Computed values

Compound; Symmetry; Case; Theory; Remark; Result
3R-MoSe2; R3m; F on Se's site, site 3a at 0 0 0.25; r²SCAN+rVV10 with HSE06 band edges; -; "unpaired electron count at charge +1 0.00; unpaired electron count at charge 0 1; unpaired electron count at charge -1 0.00"
tetragonal Sc₂TeO₆; P4₂/mnm; Sc_Te defect; DFT-HSE06; -; "transition level ε(−3/−2) measured from the VBM 1.28 eV; transition level ε(−3/−2) measured down from the CBM 3.07 eV"
Ag2ZnSiSe4; I-4; Si vacancy; r²SCAN with HSE06 band edges; further charges may be stable; "unpaired electron count at charge +2 0.00; unpaired electron count at charge +1 1; unpaired electron count at charge 0 0.00; unpaired electron count at charge -1 1; unpaired electron count at charge -2 2; unpaired electron count at charge -3 1"
monoclinic Zn₃TeS₂; Cc; Te_S defect, site 4a at 0.4 0.26 0.64, in the growth that favours it most; r²SCAN with HSE06 band edges; -; ΔH_f (E_F = E_VBM + E_g/2) 0.10 eV
trigonal PdRb₂C₂ (112̄0); P3̄m1; PdRb2C2-terminated, with PdRb2C2 beneath, from the bulk band edges; DFT-HSE06; -; ionisation energy 3.40 eV
triclinic C₂₀H₂₄N₂O₁₄Rb₂ (001); P1̄; H-terminated, with HO₂ beneath; r²SCAN+rVV10; -; direction-averaged surface stress (tensile positive) 0.3 N/m
monoclinic BeAs₂; C2/c; Be vacancy (V_Be) diffusion, path: the easiest; r²SCAN on a learned potential's paths; -; E_m 1.92 eV
monoclinic La₃ONSe₂ (001); C2/m; Se-terminated, with La beneath; DFT-r2SCAN; -; "filled surface-state level above E_v 0.11 eV; direction-averaged surface stress (tensile positive) -0.5 N/m"
tetragonal BaMo₄O₁₆P₂; I4̄2m; Fe_Mo defect; DFT-HSE06; further charges may be stable; "acceptor ionization energy (−1/0) 0.73 eV; transition level ε(−1/0) measured down from the CBM 2.48 eV"
monoclinic GaBa₂LiS₄ (101̄); P2₁/m; Li-terminated, with Ba beneath, from the bulk band edges; r²SCAN+rVV10; -; ionisation energy 4.28 eV
tetragonal AlZn₂CuS₄; I4̄2m; V_Cu defect; DD-RSH-CAM; -; "acceptor ionization energy (−1/0) 1.22 eV; transition level ε(−1/0) measured down from the CBM 2.72 eV"
orthorhombic LiB₁₃C₂; Imma; Hᵢ defect; DFT-HSE06; -; "transition level ε(−1/+1) measured from the VBM 1.27 eV; transition level ε(−1/+1) measured down from the CBM 2.13 eV"
Nb2PS10; P21212; As on S's site, site 4c at 0.17 0.11 0.6; r²SCAN+rVV10 with HSE06 band edges; -; "ZPL position for hole capture by a center of charge -1 1.23 eV; lattice relaxation energy for hole capture by the -1 charge state 0.24 eV; average phonon energy for hole capture in charge state -1 34 meV; lower-bound Huang-Rhys factor for capture of a hole by the defect with charge -1 7.3; ΔE_b (classical, nonradiative hole capture, q = -1) 0.99 eV; emission peak energy for radiative hole capture in charge state -1 0.98 eV"
triclinic RbSbS₂; P1̄; Cr_Sb defect, site 2i at 0.28 0.99 0.59; r²SCAN+rVV10 with HSE06 band edges; further charges may be stable; "ZPL position for hole capture by a center of charge -1 1.61 eV; lattice relaxation energy for hole capture by the -1 charge state 0.60 eV; average phonon energy for hole capture in charge state -1 27 meV; lower-bound Huang-Rhys factor for capture of a hole by the defect with charge -1 22.8; ΔE_b (classical, nonradiative hole capture, q = -1) 0.42 eV; emission peak energy for radiative hole capture in charge state -1 1.01 eV"
orthorhombic As₂O₅; -; Oᵢ defect; r²SCAN with HSE06 band edges; further charges may be stable; "ZPL position for hole capture by a center of charge -1 3.00 eV; lattice relaxation energy for hole capture by the -1 charge state 2.65 eV"
monoclinic MgNa₄Ge₂Se₆ (001); C2; terminated by half a layer of Na, with Se beneath; DFT-r2SCAN; -; direction-averaged surface stress (tensile positive) -0.3 N/m